{"formula": "δ-AuSn", "sg": "P63/mmc", "xc": "optB88-vdW", "density of states within about 0.4 eV of the Fermi level [states/eV per atom]": 0.346}